compound, case, functional, outer atoms move out from slab middle (K) [Å], outer atoms move out from slab middle (C) [Å], outer atoms move out from slab middle (N) [Å]
antiferroelectric KCN, "(100) surface plane, half a layer of KCN termination above KCN", r²SCAN, 0.06, -0.10, 0.10